| Crystal | Symmetry | System | Method | Remark | Result |
|---|---|---|---|---|---|
| Ca<sub>2</sub>ScSbO<sub>6</sub> | P2<sub>1</sub>/c | (010) surface plane, t<sub>film</sub> = 5.6 Å | r2SCAN meta-GGA | - | theoretical bandgap energy 3.10 eV |
| Al2PSb | Pmc21 | - | PET-OMat-S (machine-learned potential) | - | volume 25.1 Å³/atom |
| B<sub>3</sub>P<sub>2</sub>As | P3m1 | (11-20) surface plane, t<sub>film</sub> = 9.8 Å | SCAN+rVV10 | - | CBM depth below vacuum 4.97 eV |
| PtPS | P2<sub>1</sub>3 | - | DFT (PBEsol) | - | bulk modulus B<sub>0</sub> 152 GPa |
| Sc<sub>4</sub>InAl<sub>2</sub>N<sub>7</sub> | Cm | neutral In-on-Al antisite defect (site 2 of 2), supercell size: 42 atoms, reference: pure elements | vdW-DF | doubtful: it includes the strain energy of another functional's geometry | E<sub>f</sub> 4.01 eV |
| Y<sub>2</sub>Cu<sub>8</sub>AlGa<sub>3</sub> | P-4m2 | - | SevenNet-l3i5 (machine-learned potential) | - | bulk modulus B<sub>0</sub> 109 GPa |
| BaCaBiBr | R-3m | (10-11) surface plane, t<sub>film</sub> = 9.0 Å | r2SCAN meta-GGA | - | E<sub>vac</sub> − E<sub>VBM</sub> 3.78 eV |
| CsPO<sub>3</sub> | Pnma | neutral O vacancy defect (2-fold site), supercell size: 40 atoms, reference: pure elements | r2SCAN meta-GGA | - | E<sub>f</sub> 4.18 eV |
| V<sub>6</sub>GeSb | Pm-3 | Si-on-Sb substitution, 1/4 substitution | DFT-LDA | - | near-Fermi-level density of states (DOS, window half-width ≈ 0.4 eV) 1.208 states/eV per atom |
| Au<sub>2</sub>Ag<sub>3</sub>Zn<sub>6</sub> | - | (001)-oriented film, ≈10-Å-thick layer with the outermost Au substituted by Pt, indices in the ordered crystal's lattice basis | DFT (PBEsol) | - | near-Fermi-level density of states (DOS, window half-width ≈ 0.2 eV) 0.329 states/eV per atom |
| InCrS3 | - | neutral Cr-on-In antisite in a sheet, 20-atom cell | WC | - | total magnetic moment per cell 15 Bohr magnetons; largest local magnetic moment (spin contribution) 2.823 Bohr magnetons |
| NaPbIrH<sub>6</sub> | F-43m | Mn-on-Ir substitution, 1/4 substitution | r2SCAN meta-GGA | doubtful | largest local magnetic moment (spin contribution) 1.800 Bohr magnetons |